Calculated properties

Calculations on GeO4V [I-4] with r²SCAN+U yield a mean phonon frequency (Ge) of 283 cm-1, a mean phonon frequency (V) of 353 cm-1 and a mean phonon frequency (O) of 452 cm-1. With DFT-r2SCAN, we obtain for MnRuSnTa [F-43m] a mean phonon frequency of 185 cm-1, a Debye temperature of the mean phonon frequency of 356 K, a widest phonon gap of 0 cm-1, a zero point energy of 34.5 meV/atom and an isochoric specific heat at 298 K of 0.204 J/(g K). With DFT-r2SCAN, we obtain for Pt4S3Se [P-4m2] a mean phonon frequency (Pt) of 127 cm-1, a mean phonon frequency (Se) of 230 cm-1 and a mean phonon frequency (S) of 363 cm-1. Calculations on AsOSrZn [P-3m1] with DFT-r2SCAN yield a mean phonon frequency (Sr) of 146 cm-1, a mean phonon frequency (Zn) of 155 cm-1, a mean phonon frequency (As) of 169 cm-1 and a mean phonon frequency (O) of 339 cm-1. With r²SCAN+rVV10, we obtain for BFO4Pb3 [Pbcm] a mean phonon frequency (Pb) of 85 cm-1, a mean phonon frequency (B) of 873 cm-1, a mean phonon frequency (O) of 429 cm-1 and a mean phonon frequency (F) of 144 cm-1. With DFT-r2SCAN, we obtain for Ca6CoN5 [P63/mcm] a mean phonon frequency (Ca) of 212 cm-1, a mean phonon frequency (Co) of 248 cm-1 and a mean phonon frequency (N) of 388 cm-1. Calculations on EuPtSi [P213] with DFT-r2SCAN yield a mean phonon frequency (Eu) of 81 cm-1, a mean phonon frequency (Pt) of 105 cm-1 and a mean phonon frequency (Si) of 316 cm-1. Calculations on N2ScTi2 [Immm] with DFT-r2SCAN yield a mean phonon frequency (Sc) of 255 cm-1, a mean phonon frequency (Ti) of 280 cm-1 and a mean phonon frequency (N) of 517 cm-1.